formula, case, method, dipole moment [D]
gaseous BH(OtBu), name: (tert-butoxo)hydridoboron, ωB97M-V without VV10//ωB97X-D3(BJ), 2.15